Computed values

NbW6 (Fmmm), -0.5% uniaxial strain along [001]
functional: DFT (PBE)
lattice parameter a: 3.202 Å
b: 4.532 Å
unit-cell parameter c: 31.55 Å
calculated density: 17.35 g/cm^3
average distance from each atom to its closest neighbor: 2.746 Å
smallest first-neighbour distance of tungsten: 2.739 Å

Cs2PbSnBr6 (P4/m), at 4 GPa
functional: DFT-LDA
lattice parameter a: 7.539 Å
unit-cell parameter c: 5.691 Å
calculated density: 5.499 g/cm^3
average distance from each atom to its closest neighbor: 2.909 Å
average distance from the Br site to its 2 nearest neighbors: 2.810 Å